Simulation summary

* clean Rh(111) surface, full inhibitor layer of (dimethylamino)trimethylsilane (bound by SiMe3(NMe2) → SiC5H14N* + ½ H2), surface cell area 0.99 nm², 2.0 molecules nm⁻²: r2SCAN+rVV10 average carbon–rhodium distance for the bonds that attach the adsorbate to the surface 2.08 Å, average nitrogen–rhodium distance for the bonds that attach the adsorbate to the surface 2.22 Å, mean Bader charge of the largest adsorbed fragment of a molecule -0.16 e, dipole moment change per cell with respect to the uninhibited surface (positive end outward = positive) 1.00 e Å